DFT results

HSE06 ΔSCF on r²SCAN+rVV10 geometries predicts that a C atom (bonded to H, 2 C and Hf; one of 8 alike) of intact adsorbed Hf(MeCp)2Me(OMe) on a-Al$_{2}$O$_{3}$ with OH coverage of 7.2 nm⁻² (coverage 0.45 per nm²) (remark: its lab check passed, but had no case like this; one small patch, and a learned potential made the glass; the surface is metastable, as it has a lower form; a bond of the surface opens) has a C 1s binding energy (referenced to the vacuum level of the adsorbate-free surface, calibrated to one measured line) of 289.50 eV.